Calculated properties

| crystal | space group | system | method | result |
|---|---|---|---|---|
| ordered Sn0.5Ge0.5Te | Cm | wavelength: 2000 | HSE06 with independent particles | α at 2000 nm based on the HSE06 electronic structure 0 per μm; HSE06 high-frequency dielectric constant in the independent-particle approximation 30.94 |
| ordered ZnGa0.5Al0.5 | P4/mmm | - | r²SCAN | average volume per atom 15.5 A^3/atom |
| Os2TaAl | Fm-3m | - | HSE06 | computed band gap 0.20 eV |
| ordered SiTe0.5S0.5 | P21 | temperature: 900, bands: hse06, carriers: holes, doping: 19 | AMSET without the carriers' screening of phonons (r²SCAN's bands fitted to HSE06's, with spin-orbit coupling) | AMSET-calculated hole mobility μh at 900 K 8 cm² V⁻¹ s⁻¹; hole mobility μh at 900 K along the second-highest-mobility axis (AMSET) 5 cm² V⁻¹ s⁻¹; fraction of hole scattering due to polar phonons in the pure crystal at 900 K 84 %; polar optical phonon scattering rate of holes in the pure crystal at 900 K 159.3 per ps; AMSET-calculated mobility at 900 K for a hole concentration of 10¹⁹ cm⁻³ 8 cm² V⁻¹ s⁻¹; AMSET electrical conductivity at 900 K for a hole concentration of 10¹⁹ cm⁻³ 13 S/cm |